| Formula | Space group | Method | Remark | Magnetic moment per atom [μ_B/atom] |
|---|---|---|---|---|
| trigonal Bi2 Se2 Te1 | P3m1 | r²SCAN+rVV10 | - | 0.00 |
| orthorhombic BaS·8H2O | Amm2 | r2SCAN | - | 0.00 |
| ErNiSi2 | Cmcm | r2SCAN | 4f moments left out | 0.00 |
| ZrSeS2 | Pnma | r2SCAN | - | 0.00 |